First-principles data

At the DFT (PBEsol) level, fluorine substituting for oxygen in PNO (Cc) (substitution level 1/12) shows a total spin moment m_s of the cell of 1 μB and a largest on-site spin moment of 0.155 μB.